DFT results

Compound & Symmetry & Case & Functional & Remark & Result \\
\hline
Y-doped InSb (F-43m, 4.5×10²⁰ cm⁻³, 3.12% of In sites substituted) & - & periodic array of neutral dopants, at the undoped r2SCAN+rVV10 lattice, no spin-orbit coupling & r2SCAN meta-GGA & the same calculation in HSE06 missed its lab check & theoretical E$_g$(doped) − E$_g$(undoped), taken between host-like band edges 0.144 eV \\
α-cristobalite SiO$_2$(101) with a single-silanol density of 4.9 nm⁻² & - & band of the antisymmetric C-H stretch of CH3 bonded to N (the higher in wavenumber of 2 such; 3 modes per cell) at the reacting site after the step O-SiMe3* + ZrCp(NMe2)3 → O-Zr(C5H5)(NMe2)2* + SiMe3(NMe2) (earlier: SiMe3(NMe2) binds at O-H and loses NMe2 as HNMe2), 1.6 nm² cell & rev-vdW-DF2 & such values missed their lab check in r2SCAN+rVV10; the product may have lower forms & intensity-weighted average harmonic wavenumber 3026 cm⁻¹ \\
fluorine-passivated α-Al$_2$O$_3$(0001) with 15.3 fluorine atoms per nm² & - & ligand transfer F* + SiCl(CH3)3 → Cl* + SiF(CH3)3, which hands Cl to a top Al atom (originally bonded to 3 O and 3 F), 1.37 nm² cell & HSE06-D3(BJ)//r2SCAN+rVV10 & not checked against measurements; a surface atom is also pulled from its site; the product has a lower form & energy change of reaction, separated reactants to products after desorption 2.40 eV; energy change on desorption of the gaseous product 1.00 eV \\
β-Si3N4(0001) with 6.0 NH2 and 6.0 NH per nm² & - & band of the antisymmetric Si-C stretch of CH3 bonded to Si (mixed with the rock of CH3 bonded to Si; skeletal bend at Si bonded to two C and two N; the higher in wavenumber of 2 such; one mode per cell) at the reacting site after the step N-H* + SiMe2(NMe2)2 → N-SiMe2(NMe2)* + HNMe2, 1.5 nm² cell & rev-vdW-DF2 & the product may have lower forms & mean bond distance of the stretching bonds 1.882 Å \\
wurtzite GaN & P63mc & Li on Ga's site next to O on N's site, net spin 1 μB at charge 0 and 0 μB at charge -1 & HSE06 hybrid DFT & such values missed their lab check & effective harmonic phonon energy of the q = 0 potential energy curve in the 0/-1 configuration coordinate diagram 35 meV; energy released on relaxing charge state -1 from the equilibrium geometry of charge state 0 to its own 0.83 eV; Huang–Rhys S of the final charge state -1 after a vertical transition at the geometry of charge state 0 17; effective harmonic phonon energy of the q = -1 potential energy curve in the 0/-1 configuration coordinate diagram 45 meV; luminescence band width at 0 K for capture of an electron by the defect with charge 0 0.48 eV \\
Al$_2$O$_3$ on InGa$_3$Zn$_2$O$_8$ (both amorphous) & - & added O atom (bonded to 3 Al at 1.80 to 1.91 Å; 2.8 Å into the amorphous Al2O3 from the interface) at interstitial O (charge -2; 2.8 Å into the amorphous Al2O3 from the interface) in a stack & HSE06 ΔSCF & atoms' shifts narrowly missed their lab check; one small model of the interface; includes a wider rearrangement of the stack & oxygen 1s binding energy minus its average over the interior of the amorphous Al$_2$O$_3$ lacking the defect -2.46 eV \\
cobalt monosilicide & P2$_1$3, #198 & P on Si's site near Si on Co's site & RPBE + defect scattering theory & not checked against measurements; only the initial slope, as a whole at.% may add far less; another form has nearly the same energy; may not be converged with the cell's size & dilute-limit defect resistivity per at.% 3190 μΩ cm per at.% \\
InGaZnO$_4$ quenched into the amorphous state at 3 K ps⁻¹ & - & O atom (bonded to 1 In and 3 Zn; 2.09 Å from the defect) at interstitial H (charge -1; as a hydroxyl; nearest metals Zn at 2.5 Å, In at 2.5 Å, Zn at 2.5 Å, In at 2.6 Å and Zn at 2.6 Å) & r2SCAN meta-GGA & not checked against measurements; a learned potential made the glass; it may ionize in a larger cell; metals trap two of the electrons, and in HSE06 such forms are almost never as stable as charge +1; includes a lasting rearrangement of the glass; without the cell's charged background, about 0.2 eV higher per unit of positive charge; with the core hole its sign may differ & O 1s binding energy shift in the initial-state approximation, relative to the O mean in the pristine film -0.04 eV; initial-state O 1s core-level binding energy shift relative to the same atom in the defect-free structure 0.03 eV \\
H-abstraction step Mo((CH$_3$)$_3$CN)2(N(CH$_3$)$_2$)2* → Mo((CH$_3$)$_3$CN)2(CH$_3$NCH$_2$)(N(CH$_3$)$_2$)* + H* on Mo(321) with a CH$_3$ precoverage of 5.4 per nm² & - & 1.67 nm² cell & optB88-vdW//rev-vdW-DF2 & the same calculation in rev-vdW-DF2 missed its lab check on clean surfaces' barriers; the barrier may be far too high, as the path may not begin at the reactant's lowest pose; the layer rearranges into a higher form than its reference, and a lower one may exist; the search may have missed a lower arrangement of the layer; the clean surface's value is doubtful & transition-state destabilisation relative to the clean surface, both energies referenced to the gas (positive = less stable) 3.64 eV \\
the reaction Si3H8* → SiH3SiH2SiH2* + H* on Si-terminated Mo3Si(110) precovered with 14.8 F per nm² & - & 1.35 nm² cell & harmonic transition-state theory on r2SCAN+rVV10//rev-vdW-DF2 & the same calculation in rev-vdW-DF2 missed its lab check on clean surfaces' barriers; the surface itself rearranges; the layer rearranges into a lower form than its reference; the layer has a lower arrangement that the search missed; counts from the reactant's rearranged layer; the top may be too high, as its layer is in a higher form than the reactant's; may include a further rebuilding of the surface & log10 k$_b$ (s⁻¹ per site, unit coverages) at 300 °C 4.2 \\
C dangling bond back-bonded to three C atoms near the SiO$_2$/diamond(111) interface & - & 0.7 Å into the diamond from interface 1, total charge +1, reaction: C-H + H on an anion → bare C + H2 & HISS & one path at one site in one model; not checked against measurements & energy of the initial state relative to the neutral dangling bond alone, H2 in the gas and a hole at the valence edge of diamond -3.43 eV; energy of the transition state relative to the neutral dangling bond alone, H2 in the gas and a hole at the valence edge of diamond 0.15 eV; energy of the final state relative to the neutral dangling bond alone, H2 in the gas and a hole at the valence edge of diamond -0.15 eV \\
indium monoarsenide & F$\bar{4}$3m, #216 & under a constant hydrostatic tension of 2 GPa, in tension along [100], other stresses relaxed, stress and strain counted from the hydrostatic state & r2SCAN meta-GGA & - & d(In–As) of the most stretched bond at tensile strain ε = 12.5% 2.741 Å; d(In–As) of the most stretched bond at tensile strain ε = 15% 2.758 Å; d(In–As) of the most stretched bond at tensile strain ε = 17.5% 2.777 Å; d(In–As) of the most stretched bond at tensile strain ε = 20% 2.797 Å; d(In–As) of the most stretched bond at tensile strain ε = 22.5% 2.818 Å; d(In–As) of the most stretched bond at tensile strain ε = 25% 2.839 Å \\
clean InP(110) & - & neutral S atom on P's site, 1.47 nm² cell & r2SCAN+rVV10 & - & avg. S-host bond length (top atomic layer) 2.57 Å; mean S–host bond length d$_{avg}$ at a site in the second atomic layer 2.63 Å; mean distance from S in the third atomic layer to its bonded host neighbours 2.66 Å; mean S-host bond length, fourth atomic layer 2.64 Å; mean distance from sulfur in the sixth atomic layer to its bonded host neighbours 2.62 Å \\
adsorbate-free Ir(111) & - & N atom (in NH; bonded to H, and to 3 Ir of the surface) of the adsorbed product of the step NH2* → NH* + H* (earlier: NH2 is adsorbed alone), coverage 0.98 per nm² & RPBE ΔSCF on r2SCAN+rVV10 geometries & not checked against measurements; the product may have lower forms & XPS chemical shift of N 1s vs. N bonded to 3 H in NH$_3$(g) (adsorbate-free surface work function added) -1.92 eV \\
RuCl2(CO)2 + SiH2Cl2 → Ru(SiH2Cl)Cl3(CO)2 (gas phase, oxidative addition) & - & - & PW6B95-D3(BJ)//ωB97X-D3(BJ) (ωB97X-V for some structures) & the same calculation in ωB97M-V missed its lab check on transition metals' reaction enthalpies; a species has a lower, rearranged form; a species is a high-lying triplet, not what would really form & Δ$_r$H(298 K) 141.4 kJ mol⁻¹ \\
fluorinated anatase TiO2(101), with 5.2 terminal F and 5.2 bridging F per nm² & - & recoil ejection of TiF from the surface, kick along the outward normal to the group TiF as a whole with ligands that it shared with its neighbours, which has 5 Ti-O and 1 F-Ti bonds to the surface and whose Ti lies 2.80 Å below the highest atom, 1.16 nm² cell at 0 K & r2SCAN meta-GGA & not checked against measurements & energy required to fully detach neutral TiF without re-optimisation of either fragment 18.45 eV \\